Computed values

Task: estimate the r2SCAN result for c-hafnium(IV) oxide (remark: doubtful: it includes the strain energy of another functional's geometry).
Answer: E − E(Pca21) 75.27 meV per atom